Simulation summary

GaAlSb2 in Pmn21 by DFT-r2SCAN -> formation enthalpy -0.24 eV/atom
Ga$_{2}$SnS in I$\bar{4}$2d, No. 122 by PET-MAD-S 1.6 (machine-learned potential) -> bulk modulus 47 GPa
Na$_{4}$HClBr$_{2}$ in P2/m, No. 10 by DFT-PBEsol -> formation enthalpy -1.32 eV/atom
InAlO$_{3}$ in R3m, No. 160, uniaxial [11$\bar{2}$0] strain of +1.5% by PET-OMAD-S (machine-learned potential) -> strain energy per atom 1.470 meV/atom, uniaxial stress (tension positive) 2.893 GPa